Computed values

amorphous SiO2 with 4.1 OH per nm², reaction O-H* + HfCpCl3 → O-HfCl3* + CpH (HfCpCl3 = trichloro(cyclopentadienyl)hafnium) at a full inhibitor layer of bis(dimethylamino)dimethylsilane (bound by SiMe2(NMe2)2 + H* → SiC4H12N* + C2H7N; 2.1 per nm²), 1.45 nm² cell by HSE06-D3(BJ)//r2SCAN+rVV10 (remark: not checked against measurements; an unconfirmed saddle; one patch of a glass that a learned potential made; the slab has a lower form) -> saddle-point energy relative to the isolated reactants 1.38 eV, energy barrier with respect to the adsorbed state 2.24 eV, ΔE‡ shift of the TS level by the inhibitor (inhibited − uninhibited, best site on each) 1.36 eV
amorphous HfO2 with 6.7 OH per nm², reaction O-H* + MoCl5 → O-MoCl4* + HCl at a full inhibitor layer of butanethiol (bound by BuSH + OH* → C4H9S* + H2O; 3.3 per nm²), 1.19 nm² cell by rev-vdW-DF2//r2SCAN+rVV10 (remark: not checked against measurements; from a constrained structure, not a true saddle; one patch of a glass that a learned potential made; the products lie above the transition state) -> saddle-point energy relative to the isolated reactants 0.18 eV, ΔE‡ shift of the TS level by the inhibitor (inhibited − uninhibited, best site on each) 1.81 eV
clean Mo(110), reaction Ru(EtCp)2 → C14H17Ru* + H* (by C-H scission; Ru(EtCp)2 = bis(ethylcyclopentadienyl)ruthenium) at a full inhibitor layer of 3-hexyne (bound by hexyne → C6H9* + ½ H2; 3.3 per nm²), less one molecule per cell,, cell footprint 1.54 nm² by r2SCAN+rVV10 (remark: not checked against measurements) -> saddle-point energy relative to the isolated reactants 0.01 eV, energy barrier with respect to the adsorbed state 0.73 eV, ΔE‡ shift of the TS level by the inhibitor (inhibited − uninhibited, best site on each) 3.10 eV, reaction energy with the products still adsorbed, referenced to the separated reactants -1.13 eV
clean W(110), reaction W-[C2H6Si]* + HfCl4 → W-HfCl3* + [C2H6Si]Cl* at a full inhibitor layer of dichlorodimethylsilane (bound by SiMe2Cl2 → SiC2H6* + 2 Cl*; 2.0 per nm²), cell footprint 1.48 nm² by r2SCAN+rVV10 (remark: not checked against measurements; from a constrained structure, not a true saddle) -> saddle-point energy relative to the isolated reactants 1.26 eV, energy barrier with respect to the adsorbed state 2.41 eV
amorphous Si3N4 with 4.3×10¹⁴ cm⁻² NH2 and 4.3×10¹⁴ cm⁻² NH, reaction [C4H10O3Si]H* + Hf(NMe2)4 → [C4H10O3Si]Hf(NMe2)3* + HNMe2 (Hf(NMe2)4 = tetrakis(dimethylamido)hafnium) at a full inhibitor layer of butyltrihydroxysilane (bound by Si(nBu)(OH)3 + NH2* → SiC4H11O3* + NH3; 3.4 per nm²), cell footprint 1.16 nm² by ωB97M-V//r2SCAN+rVV10 (remark: not checked against measurements; its edge-sharing tetrahedra may be unusually reactive; one patch of a glass that a learned potential made; the slab has a lower form) -> saddle-point energy relative to the isolated reactants -0.40 eV, energy barrier with respect to the adsorbed state 0.53 eV, reaction energy with the products still adsorbed, referenced to the separated reactants -1.62 eV, E(separated products) − E(separated reactants) -1.24 eV
a-Si:H with C_H = 10 at.% (simulation cell: H12Si108), reaction Si-H + H2O → Si-OH + H2 of one molecule with one Si-H bond, at one 1.5 Å bond picked for a low product, with the attacked Si bonded to 1 H and 3 Si, and the leaving H to 1 Si by PBE0-D3(BJ) on r2SCAN+rVV10 geometries (remark: barely checked against measurements; a learned potential made the glass; some cells of the glass have a lower form; probably about 0.2 eV too low, to judge by coupled cluster on molecules) -> barrier height ΔE‡ relative to the infinitely separated molecule and glass 1.32 eV
amorphous WO3 with 4.1 OH per nm² (a model of tungsten's native oxide), reaction O-H* + HfCl4 → O-HfCl3* + HCl at a full inhibitor layer of (dimethylamino)trimethylsilane (bound by SiMe3(NMe2) + H* → SiC3H9* + C2H7N; 2.7 per nm²), 1.46 nm² cell by r2SCAN+rVV10 (remark: not checked against measurements; from a constrained structure, not a true saddle; one patch of a glass that a learned potential made; the true top may be higher) -> saddle-point energy relative to the isolated reactants 1.25 eV, energy barrier with respect to the adsorbed state 1.66 eV, ΔE‡ shift of the TS level by the inhibitor (inhibited − uninhibited, best site on each) 2.07 eV
bare C54-TiSi2(001), reaction Ru(tmm)(CO)3 → Ru(tmm)(CO)2* + CO* (Ru(tmm)(CO)3 = tricarbonyl(trimethylenemethane)ruthenium) at a full inhibitor layer of 3-hexyne (bound by hexyne → C6H9* + H*; 2.6 per nm²), 1.57 nm² cell by r2SCAN+rVV10 (remark: not checked against measurements; an unconfirmed saddle; the slab has a lower form) -> saddle-point energy relative to the isolated reactants 0.99 eV, energy barrier with respect to the adsorbed state 1.42 eV, ΔE‡ shift of the TS level by the inhibitor (inhibited − uninhibited, best site on each) 3.38 eV
SiN:H (Si-rich, amorphous, H content 13 at.%, model Si52N56H16), reaction Si-N + H2O → Si-OH + H-N of one molecule with one Si-N bond, at one 1.78 Å bond selected for its low-energy transition state, attacked Si coordinated to 3 N and 1 Si, leaving N to 3 Si at 103° and 113° to that bond by r2SCAN+rVV10 (remark: barely checked against measurements; the glass is a bond-switching model; probably about 0.2 eV too low, to judge by coupled cluster on molecules) -> barrier height ΔE‡ relative to the infinitely separated molecule and glass -0.21 eV, activation energy relative to the molecule's lowest-energy state next to the bond 0.43 eV
organosilica glass (SiCOH) with Si:CH3 = 3:1 (model composition Si30C10O55H30), reaction Si-CH3 + HCl → Si-Cl + CH4 of one molecule with one Si-CH3 bond, one site picked for a low-lying product, d(Si–C) = 1.84 Å, attacked Si bound to 3 O + 1 C, leaving C to 3 H + 1 Si, ∠Si–C–X = 111°, 111°, 111° by r2SCAN on r2SCAN+rVV10 geometries (remark: barely checked against measurements; the glass is a bond-switching model; probably about 0.2 eV too low, to judge by coupled cluster on molecules) -> barrier height ΔE‡ relative to the infinitely separated molecule and glass 2.04 eV, activation energy relative to the molecule's lowest-energy state next to the bond 2.27 eV
amorphous Si2N2O surface model with NH2, OH and NH groups at respective areal densities of 1.7, 3.4 and 3.4 nm⁻², reaction O-H* + SiMe3(NMe2) → O-SiMe3* + HNMe2 (SiMe3(NMe2) = (dimethylamino)trimethylsilane), cell footprint 1.18 nm² by ωB97M-V//r2SCAN+rVV10 with a CCSD(T) cluster correction (remark: r2SCAN+rVV10 missed its lab check on barriers; its edge-sharing tetrahedra may be unusually reactive; one patch of a glass that a learned potential made; the slab has a lower form) -> saddle-point energy relative to the isolated reactants -0.29 eV
clean Ru(0001), reaction [C2H3O2]* + Ru(EtCp)(NC4H4) → EtCp* + [C2H3O2]Ru(NC4H4)* (Ru(EtCp)(NC4H4) = (ethylcyclopentadienyl)(pyrrolyl)ruthenium) at a full inhibitor layer of acetic acid (bound by AcOH → C2H3O2* + ½ H2; 7.6 per nm²), less one molecule per cell,, cell footprint 1.57 nm² by r2SCAN+rVV10 (remark: not checked against measurements; from a constrained structure, not a true saddle) -> saddle-point energy relative to the isolated reactants 4.29 eV, energy barrier with respect to the adsorbed state 4.92 eV